Calculated properties

subsurface interstitial O under the Ir(111) surface, the most weakly bound atom of an adsorbed layer of 15.5 O atoms/nm² (9 per cell), with the others left on the surface, most stable site up to 2.15 Å deep; r²SCAN+rVV10 on rescaled rev-vdW-DF2 geometries (remark: the same calculation in rev-vdW-DF2 missed its lab check on pure metals; metastable, as a structure with a displaced host atom lies lower; reference state: metastable, as a structure with a displaced host atom lies lower); energy relative to adsorbed O: 1.15 eV
Si/Ti-terminated TiSi(210) with O in a subsurface interstitial position, axes b < c < a, the most weakly bound atom of an adsorbed layer of 10.3 O atoms/nm² (10 per cell), with the others left on the surface, most stable site up to 2.15 Å deep; RPBE on rescaled rev-vdW-DF2 geometries (remark: the same calculation in rev-vdW-DF2 missed its lab check on pure metals); energy relative to adsorbed O: -0.14 eV
subsurface O_i in NiAl(100) (Al termination), 1.5 O atoms/nm², lowest-energy site 2.15–4.3 Å below the surface; r²SCAN+rVV10 on rescaled rev-vdW-DF2 geometries (remark: the same calculation in rev-vdW-DF2 missed its lab check on pure metals); energy relative to adsorbed O: 3.43 eV
interstitial oxygen just below the silicon-terminated (112) surface of tetragonal MoSi₂, O coverage 9.7 atoms/nm² (8 per cell), most weakly bound atom at its most stable subsurface site within 2.15 Å of the surface, the rest staying adsorbed; BEEF-vdW on rescaled rev-vdW-DF2 geometries (remark: the same calculation in rev-vdW-DF2 missed its lab check on pure metals; the layer reconstructs the surface, and other reconstructions may be lower; a whole plane shifted sideways, so it may depend on the slab's size; metastable, as a structure with a displaced host atom lies over 1 eV lower; reference state: metastable, as a structure with another adatom moved lies lower); energy relative to adsorbed O: 1.06 eV
subsurface interstitial O under the Si-terminated MnP-type RhSi(011) surface, axes b < a < c, the most weakly bound atom of an adsorbed layer of 10.1 O atoms/nm² (8 per cell), with the others left on the surface, most stable site up to 2.15 Å deep; BEEF-vdW on rescaled rev-vdW-DF2 geometries (remark: the same calculation in rev-vdW-DF2 missed its lab check on pure metals; the layer reconstructs the surface, and other reconstructions may be lower; a whole plane shifted sideways, so it may depend on the slab's size; metastable, as a structure with a displaced host atom lies lower; reference state: metastable, as a structure with a displaced host atom lies over 1 eV lower); energy relative to adsorbed O: 0.45 eV
subsurface interstitial O under the Si-terminated ZrSi2(021) surface, axes c < a < b, the most weakly bound atom of an adsorbed layer of 9.8 O atoms/nm² (6 per cell), with the others left on the surface, most stable site 2.58 to 5.16 Å deep; BEEF-vdW on rescaled rev-vdW-DF2 geometries (remark: the same calculation in rev-vdW-DF2 missed its lab check on pure metals); energy relative to adsorbed O: 2.09 eV
O absorbed interstitially just under the Al-terminated (001) surface of CuAl₂ (θ phase), 5.5 O/nm² adlayer (4 per cell), weakest-bound atom placed in its most stable position 2.15 to 5 Å beneath the surface, all others adsorbed; r²SCAN+rVV10 on rescaled rev-vdW-DF2 geometries (remark: the same calculation in rev-vdW-DF2 missed its lab check on pure metals); energy relative to adsorbed O: 1.17 eV
subsurface interstitial O under the Co/Si-terminated CoSi(100) surface, the most weakly bound atom of an adsorbed layer of 5.1 O atoms/nm² (4 per cell), with the others left on the surface, most stable site 2.15 to 4.3 Å deep; r²SCAN+rVV10 on rescaled rev-vdW-DF2 geometries (remark: the same calculation in rev-vdW-DF2 missed its lab check on pure metals; the slab may have a lower magnetic state); energy relative to adsorbed O: 3.16 eV